First-principles data

According to r2SCAN, Au₂ZnAl₂ (Pmmn) has a lattice constant a of 4.336 Å, a unit cell dimension b of 4.346 Å, a cell length c of 9.129 Å, a mass per unit volume of 9.909 g cm⁻³, a nearest-neighbor distance averaged over all atoms of 2.614 Å and a shortest interatomic contact of 2.584 Å.
According to r2SCAN, Ti₁₀VSb₅ (C2) has a lattice constant a of 11.74 Å, a unit cell dimension b of 10.49 Å and a cell length c of 5.284 Å.
According to r2SCAN, nitrogen replacing oxygen (N_O) (2-fold site) in BiO₂ (Pnna) (substituted fraction x = 1/32) has a lattice constant a of 5.766 Å, a unit cell dimension b of 12.10 Å, a cell length c of 5.115 Å, a mean distance between the dopant and its 2 nearest neighbours of 2.203 Å and an atomic volume change ΔΩ/Ω0 of -0.134 %.
According to r2SCAN, zinc replacing vanadium (Zn_V) in B2 VRu (substituted fraction x = 1/16) has a lattice constant a of 2.985 Å, a mean distance between the dopant and its 8 nearest neighbours of 2.620 Å and an atomic volume change ΔΩ/Ω0 of -0.088 %.
According to HSE06, selenium replacing bromine (Se_Br) in Rb₄PbBr₆ (R3̄c) (Se doping level: 8.33%) has a lattice constant a of 13.50 Å, a cell length c of 16.71 Å, a mean separation between the doped site and its nearest neighbour (NN) of 2.725 Å and an atomic volume change ΔΩ/Ω0 of -0.405 %.
At the r2SCAN level, hafnium replacing gallium (Hf_Ga) (site 2 of 2) in monoclinic Ga₂S₃ (Cc) (substituted fraction x = 1/12) shows a lattice constant a of 11.45 Å, a unit cell dimension b of 6.517 Å, a cell length c of 7.065 Å, a mean distance between the dopant and its 4 nearest neighbours of 2.455 Å and an atomic volume change ΔΩ/Ω0 of 3.264 %.
According to r2SCAN, ordered Cd₀.₅Zn₀.₅Te (Cm) has a lattice constant a of 7.741 Å, a unit cell dimension b of 4.469 Å and a cell length c of 29.56 Å.
According to r2SCAN, copper replacing platinum (Cu_Pt) in Cr3Si-type Mo₃Pt (substituted fraction x = 1/8) has a lattice constant a of 4.973 Å, a mean distance between the dopant and its 12 nearest neighbours of 2.735 Å and an atomic volume change ΔΩ/Ω0 of -0.685 %.
At the r2SCAN level, cadmium replacing gallium (Cd_Ga) in zinc-blende GaN (substituted fraction x = 1/16) shows a lattice constant a of 4.531 Å, a mean distance between the dopant and its 4 nearest neighbours of 2.174 Å and an atomic volume change ΔΩ/Ω0 of 2.197 %.
According to r2SCAN, silver replacing ruthenium (Ag_Ru) in Ba₃ZrRu₂O₉ (P6₃/mmc) (substituted fraction x = 1/4) has a lattice constant a of 5.827 Å, a cell length c of 14.63 Å, a mean distance between the dopant and its 6 nearest neighbours of 2.226 Å and an atomic volume change ΔΩ/Ω0 of 3.558 %.
According to PBEsol, gold replacing palladium (Au_Pd) in Fe₁₂PtPd₃ (Im3̄m) (substituted fraction x = 1/6) has a lattice constant a of 7.355 Å, a mean distance between the dopant and its 12 nearest neighbours of 2.618 Å and an atomic volume change ΔΩ/Ω0 of 0.399 %.
At the PBEsol level, thallium replacing aluminum (Tl_Al) (site 5 of 5) in La₂AuAl₇ (C222) (substituted fraction x = 1/21) shows a lattice constant a of 6.128 Å, a unit cell dimension b of 6.137 Å, a cell length c of 11.06 Å, a mean distance between the dopant and its 5 nearest neighbours of 2.766 Å and an atomic volume change ΔΩ/Ω0 of 1.693 %.
According to r2SCAN, Hf₃Zr₄N₇ (R3) has a lattice constant a of 8.530 Å and a cell length c of 7.905 Å.
At the r2SCAN level, Zr8C3N4 (C2/m) shows a lattice constant a of 9.270 Å, a unit cell dimension b of 9.290 Å and a cell length c of 6.560 Å.
At the r2SCAN level, mercury replacing gallium (Hg_Ga) in SrPtGa (P6̄m2) (substituted fraction x = 1/8) shows a lattice constant a of 4.386 Å, a cell length c of 4.384 Å, a mean distance between the dopant and its 3 nearest neighbours of 2.743 Å and an atomic volume change ΔΩ/Ω0 of 0.286 %.
According to r2SCAN, Si₂CSn (Fmm2) has a lattice constant a of 3.678 Å, a unit cell dimension b of 8.956 Å, a cell length c of 9.068 Å, a mass per unit volume of 4.156 g cm⁻³, a nearest-neighbor distance averaged over all atoms of 1.994 Å and a shortest interatomic contact of 1.918 Å.
According to r2SCAN, silicon replacing aluminum (Si_Al) in Rh₃CuAl₂ (P4/mmm) (substituted fraction x = 1/8) has a lattice constant a of 2.959 Å, a cell length c of 8.880 Å, a mean distance between the dopant and its 14 nearest neighbours of 2.712 Å and an atomic volume change ΔΩ/Ω0 of -0.514 %.
At the r2SCAN level, Ca₂MgAu₃Al₄ (C222) shows a lattice constant a of 6.065 Å, a unit cell dimension b of 6.071 Å and a cell length c of 11.15 Å.
At the r2SCAN level, RbFeS₂O₈ (P3̄) (remark: not the ground state) shows a lattice constant a of 4.877 Å and a cell length c of 8.303 Å.
At the r2SCAN level, sulfur replacing oxygen (S_O) in LaNbPO (P4/nmm) (substituted fraction x = 1/8) shows a lattice constant a of 4.089 Å, a cell length c of 9.351 Å, a mean distance between the dopant and its 4 nearest neighbours of 2.620 Å and an atomic volume change ΔΩ/Ω0 of 3.038 %.
At the r2SCAN level, zinc replacing nickel (Zn_Ni) in Ni₂GaSi (P4/mmm) (substituted fraction x = 1/16) shows a lattice constant a of 2.813 Å, a cell length c of 5.867 Å, a mean distance between the dopant and its 13 nearest neighbours of 2.631 Å and an atomic volume change ΔΩ/Ω0 of 1.731 %.
According to r2SCAN, Mg₂ZrAu₂Ga₂ (C2/m) has a lattice constant a of 7.585 Å, a unit cell dimension b of 4.370 Å, a cell length c of 8.304 Å, a mass per unit volume of 8.538 g cm⁻³, a nearest-neighbor distance averaged over all atoms of 2.684 Å and an Au–neighbour distance averaged over the 11 closest atoms of 2.896 Å.
At the r2SCAN level, bromine replacing selenium (Br_Se) (site 2 of 3) in HfSn₃S₅Se₃ (Cm) (substituted fraction x = 1/6) shows a lattice constant a of 12.87 Å, a unit cell dimension b of 7.656 Å, a cell length c of 7.446 Å, a mean distance between the dopant and its 3 nearest neighbours of 2.891 Å and an atomic volume change ΔΩ/Ω0 of 0.873 %.
At the r2SCAN level, Mn substituting for Mg in MgSc2Au (P4/mmm) (1 in 8) shows a lattice constant a of 4.754 Å, a cell length c of 3.531 Å, a mean distance between the dopant and its 14 nearest neighbours of 3.094 Å and an atomic volume change ΔΩ/Ω0 of -1.965 %.
According to r2SCAN, zinc replacing aluminum (Zn_Al) in TiRuRhAl (F4̄3m) (substituted fraction x = 1/8) has a lattice constant a of 6.048 Å, a mean distance between the dopant and its 8 nearest neighbours of 2.638 Å and an atomic volume change ΔΩ/Ω0 of -0.002 %.
At the r2SCAN level, tin replacing indium (Sn_In) (next to 4 Sb) in In₂Al₂AsSb₃ (Pm) (substituted fraction x = 1/8) shows a lattice constant a of 7.176 Å, a unit cell dimension b of 4.410 Å, a cell length c of 7.714 Å, a mean distance between the dopant and its 4 nearest neighbours of 2.832 Å and an atomic volume change ΔΩ/Ω0 of 0.783 %.
According to r2SCAN, Sr₂Si₃ (Cmcm) has a lattice constant a of 4.775 Å, a unit cell dimension b of 25.68 Å, a cell length c of 4.015 Å, a mass per unit volume of 3.501 g cm⁻³, a nearest-neighbor distance averaged over all atoms of 2.746 Å and a Sr–neighbour distance averaged over the 7 closest atoms of 3.291 Å. When Sr2Si3 (phase not stated) is measured, the density is 3.197 g/cm³ (X-ray).
According to r2SCAN, molybdenum replacing vanadium (Mo_V) (site 2 of 2) in WV₂IrO₈ (Imm2) (substituted fraction x = 1/6) has a lattice constant a of 6.559 Å, a unit cell dimension b of 6.691 Å, a cell length c of 5.821 Å, a mean distance between the dopant and its 6 nearest neighbours of 1.989 Å and an atomic volume change ΔΩ/Ω0 of 1.004 %.
According to PBEsol, Ti₂MnPd₉ (P4/mmm) has a lattice constant a of 3.862 Å and a cell length c of 11.61 Å.
At the r2SCAN level, thallium replacing aluminum (Tl_Al) in SrNiAl₂ (Cmcm) (substituted fraction x = 1/16) shows a lattice constant a of 4.124 Å, a unit cell dimension b of 11.37 Å, a cell length c of 7.195 Å, a mean distance between the dopant and its 6 nearest neighbours of 2.784 Å and an atomic volume change ΔΩ/Ω0 of 0.985 %.
According to HSE06, CsAlTe₂ (C2/c) has a lattice constant a of 8.453 Å, a unit cell dimension b of 13.45 Å, a cell length c of 6.574 Å, a mass per unit volume of 4.021 g cm⁻³, a nearest-neighbor distance averaged over all atoms of 2.978 Å and a lattice angle β of the conventional cell of 113.5 °.
According to r2SCAN+D3(BJ), tin replacing sulfur (Sn_S) in 2H-TaS₂ (P6₃/mmc) (Sn doping level: 6.25%) has a lattice constant a of 3.303 Å, a cell length c of 11.96 Å, a mean distance between the dopant and its 3 nearest neighbours of 2.662 Å and an atomic volume change ΔΩ/Ω0 of -2.104 %.